Crystal & System & Method & Remark & Result \\
\hline
non-crystalline Si$_{2}$N$_{2}$O with 1.7 NH$_{2}$, 3.4 OH and 3.4 NH terminations per nm² & Hf atom (bonded to 4 F, and to 2 N of the surface) of intact adsorbed HfF4, at a coverage of 0.85/nm² & r2SCAN+rVV10 & one small patch, and a learned potential made the glass; the surface is metastable, as it has a lower form & shortest bond length Hf-F 1.91 Å; longest bond length Hf-F 1.98 Å; bond length Hf-N (to the surface) 2.41 Å; height above the adsorbate-free surface's top heavy atom 1.2 Å \\
fluorinated ($\bar{1}$11) facet of m-HfO$_{2}$ (θ_F = 18.3 nm⁻²) & surface Hf atom (bonded to 4 F and 4 O; 2.2 Å below the adsorbate-free surface's top heavy atom; one of 2 alike) beside intact adsorbed CoCp(CO)2, at a coverage of 0.76/nm² & r2SCAN+rVV10 & the surface is metastable, as it has a lower form; a bond of the surface opens & shortest bond length Hf-F 1.89 Å; longest bond length Hf-F 2.25 Å; shortest bond length Hf-O 2.09 Å; longest bond length Hf-O 2.42 Å \\